Simulation summary

Q: What does PBE0 give for Al2PAs (I-42d)?
A: The theoretical min. direct gap is 2.807 eV.

Q: What does B3LYP give for In2C3N6 (C2/m) (+1.5% uniaxial deformation along [100])?
A: The theoretical min. direct gap is 3.157 eV.

Q: What does CAM-B3LYP give for CdHgZn5Se7 (R3m)?
A: The theoretical min. direct gap is 3.659 eV.

Q: What does GGA-PBEsol give for MoSnO4 (P213)?
A: The theoretical min. direct gap is 2.982 eV.